Calculated properties

Within DD-PBE0 on HSE06 geometries, calcium on the aluminum site in wurtzite AlN (space group P63mc) (charge 0, spin 1/2, about Cs symmetry, nucleus: N with 4 Al at 1.86 to 1.90 Å, 2.78 Å from the atom with the most spin, mean of 2 alike) is found to have an isotropic ¹⁴N hyperfine coupling a of 3.60 MHz, an axial ¹⁴N hyperfine coupling b (A∥ = a + 2b) of 3.31 MHz, a quadrupole coupling eQVzz/h of ¹⁴N of -0.08 MHz and a net spin on the atom (in its Voronoi cell) of 0.057 electrons.